DFT results

Calculations on CaO2 [Cmcm] with PBEsol (remark: without LO-TO splitting) yield a highest optical phonon frequency at Γ of 898 1/cm. With GFN1-xTB (tight binding), we obtain for GeSi4Sn3 [Cmm2] (remark: doubtful: this method may have relaxed the cell to another structure than the given one; without LO-TO splitting) a highest optical phonon frequency at Γ of 457 1/cm. Calculations on MoVS2Se2 [P3m1] (at 3 GPa) with r2SCAN+D3(BJ) (remark: without LO-TO splitting) yield a highest optical phonon frequency at Γ of 445 1/cm. With r2SCAN, we obtain for PbSi3 [P-6m2] (remark: without LO-TO splitting) a highest optical phonon frequency at Γ of 453 1/cm. With vdW-DF2, we obtain for AsBeK [P-6m2] (cell parameters taken from KBeP) (remark: without LO-TO splitting) a highest optical phonon frequency at Γ of 603 1/cm. Calculations on Cr3Si [Pm-3n] (under biaxial strain of -3% in the (111) plane) with HSE06 (remark: without LO-TO splitting) yield a highest optical phonon frequency at Γ of 475 1/cm. With PBEsol, we obtain for In2NbTi3 [P4/mmm] (under an applied pressure of 10 GPa) (remark: without LO-TO splitting) a highest optical phonon frequency at Γ of 278 1/cm. Calculations on SiSSe [C2/m] (-4.5% biaxial strain in the (001) plane) with HSE06+D3 (remark: without LO-TO splitting) yield a highest optical phonon frequency at Γ of 611 1/cm. With r2SCAN, we obtain for AcCsSeTe [R3m] (remark: without LO-TO splitting) a highest optical phonon frequency at Γ of 130 1/cm. Calculations on MgYSn2 [P4/mmm] with HSEsol (remark: without LO-TO splitting) yield a highest optical phonon frequency at Γ of 216 1/cm. Calculations on Cu2Al7 [P-31m] with PBEsol (remark: without LO-TO splitting) yield a highest optical phonon frequency at Γ of 372 1/cm. Calculations on Al2InO6Sc [P-3m1] with SevenNet-l3i5 (machine-learned potential) (remark: without LO-TO splitting) yield a highest optical phonon frequency at Γ of 737 1/cm. Calculations on NbMoPd [P4/nmm] (-1% biaxial strain in the (001) plane) with CHGNet 0.3.0 (machine-learned potential) (remark: without LO-TO splitting) yield a highest optical phonon frequency at Γ of 158 1/cm. With HSE06, we obtain for SrFeCoSi2 [I-4m2] (+1.5% biaxial strain in the (001) plane) (remark: without LO-TO splitting) a highest optical phonon frequency at Γ of 414 1/cm. With HSE06, we obtain for In2O3S3Si2 [P1] (ε = +2% along [001], all other strain components zero) (remark: without LO-TO splitting) a highest optical phonon frequency at Γ of 875 1/cm. With HISS, we obtain for RuPtZnAl [F-43m] (remark: without LO-TO splitting) a highest optical phonon frequency at Γ of 313 1/cm. Calculations on AgTi2 [I4/mmm] (uniaxial strain ∥ [001]: -1.5%) with PBEsol (remark: without LO-TO splitting) yield a highest optical phonon frequency at Γ of 300 1/cm. Calculations on Cu2Al2SeS3 [C2] (+1% uniaxial strain along [010]) with PET-OMAD-S (machine-learned potential) (remark: without LO-TO splitting) yield a highest optical phonon frequency at Γ of 425 1/cm. Calculations on Ba2O5I [C2] (on the lattice of Sr2O5I) with r2SCAN (remark: without LO-TO splitting) yield a highest optical phonon frequency at Γ of 713 1/cm. Calculations on MoAs2 [P-6m2] (on the lattice of CrAs2) with PBEsol (remark: without LO-TO splitting) yield a highest optical phonon frequency at Γ of 392 1/cm. Calculations on Al3Ga3P2Sb4 [P3m1] (uniaxial strain ∥ [11-20]: +0.75%) with PET-OMat-S (machine-learned potential) (remark: without LO-TO splitting) yield a highest optical phonon frequency at Γ of 404 1/cm. Calculations on AsBa2 [I4/mmm] (biaxially strained by +3% in the (100) plane, cell otherwise fixed) with PBEsol (remark: without LO-TO splitting) yield a highest optical phonon frequency at Γ of 123 1/cm. With PBEsol, we obtain for CrRh2 [Cmcm] (remark: without LO-TO splitting) a highest optical phonon frequency at Γ of 277 1/cm. Calculations on Au2HfZn [P4/mmm] with PBEsol (remark: without LO-TO splitting) yield a highest optical phonon frequency at Γ of 152 1/cm. With PBEsol, we obtain for AuCoSn4 [P4/mmm] (remark: without LO-TO splitting) a highest optical phonon frequency at Γ of 174 1/cm. Calculations on CaSnO3 [Cmcm] (+1% uniaxial strain along [100]) with r2SCAN (remark: without LO-TO splitting) yield a highest optical phonon frequency at Γ of 693 1/cm. Calculations on BiKO6Sc2 [R3] (under an applied pressure of 8 GPa) with r2SCAN+D3(BJ) (remark: without LO-TO splitting) yield a highest optical phonon frequency at Γ of 735 1/cm. Calculations on CClF3 [Cmc21] (at 8 GPa) with HSE06+D3 (remark: without LO-TO splitting) yield a highest optical phonon frequency at Γ of 1218 1/cm. Calculations on NbNi2 [Cmcm] (under biaxial strain of +0.8% in the (001) plane) with SevenNet-0 (machine-learned potential) (remark: without LO-TO splitting) yield a highest optical phonon frequency at Γ of 235 1/cm. With PBEsol, we obtain for SSeZn2 [P3m1] (under an applied pressure of 4 GPa) (remark: without LO-TO splitting) a highest optical phonon frequency at Γ of 329 1/cm. With PET-OMat-S (machine-learned potential), we obtain for Al2As2Cs2S [C2/m] (under an applied pressure of 6 GPa) (remark: without LO-TO splitting) a highest optical phonon frequency at Γ of 467 1/cm. Calculations on Ga3AlPN3 [Pm] (+0.8% uniaxial strain along [100]) with r2SCAN (remark: without LO-TO splitting) yield a highest optical phonon frequency at Γ of 633 1/cm.